Calculated properties

bilayer nickelate La326; r2SCAN+U; formation enthalpy -2.79 eV per atom
Sm2Pt2Hg (P4/mbm); r2SCAN meta-GGA; formation enthalpy -1.10 eV per atom
LuSBr (Pnma); r2SCANh; formation enthalpy -2.20 eV per atom
tetragonal Ba₂MnI₂F₄ (#139); r2SCAN+rVV10; formation enthalpy -2.95 eV per atom
La5Pt2As (I4/mcm); DFT (PBE); formation enthalpy -0.94 eV per atom
monoclinic Li₃CrF₆ (#14); r2SCAN+rVV10; formation enthalpy -3.18 eV per atom
cubic LiCa₂Tl (#225); DFT (PBE); formation enthalpy -0.30 eV per atom
tetragonal Ce₅Pa (#141); r2SCAN meta-GGA; formation enthalpy 0.03 eV per atom